Computed values

Calculations on Ga2SiF6 in No. 225 with r2SCAN+rVV10 yield a magnetic moment of 0.00 μB per atom.
With r2SCAN's bands with HSE06's correction to the gap (with spin-orbit coupling), we obtain for thallium indium diselenide (TlInSe2) in No. 160 (temperature: 600, carriers: electrons, doping: 19) a computed Eg (with SOC) of 0.67 eV. As measured, TlInSe2 (I4/mcm) has a band gap of 1.21 eV (single crystal, indirect).
Calculations on CsLuSn2O6 in No. 63 with DFT-HSE06 yield a computed min. direct gap of 4.58 eV.
Calculations on Sr4In2N in No. 65 with DFT-r2SCAN yield a mass per unit volume of 4.69 g/cm3, an energy relative to competing phases of -23 meV atom⁻¹, an atomisation energy per atom of 3.04 eV/atom and a density of states at the Fermi level of 0.42 per eV per atom. In the lab, Sr4In2N (tetragonal, I41/amd) shows a density of 4.69 g/cm³ (calculated from X-ray cell).